{"formula": "Sr4Ni3Sb", "sg": "Pmm2", "xc": "HSE06", "volume per atom [A^3/atom]": 28.3}
{"formula": "C3H3BrO2", "sg": "Cmc21", "case": "at 3 GPa", "xc": "r2SCAN+D3(BJ)", "remark": "doubtful", "conduction-band effective mass [m₀]": 2.44}